Q: What does BLYP give for the Nb-Cu-Ag compound Nb2CuAg3 (space group P-6m2) (remark: doubtful: it includes the strain energy of another functional's geometry)?
A: The alloy formation enthalpy from the P6/mmm parent compounds NbCu2 and NbAg2 is 35.42 meV atom⁻¹.